First-principles data

1. Sr2SbTaO6 in C2/m, at 6 GPa: PET-OMAD-S (machine-learned potential) average volume per atom 13.6 Å3/atom
2. AsOF in No. 4, (010) in-plane biaxial strain of -1%: AK13 electron effective mass 1.42 mₑ